formula	symmetry	method	density of states within about 0.4 eV of the Fermi energy [states/eV per atom]
Ca2RuNiGe2	P-4m2	r²SCAN	0.587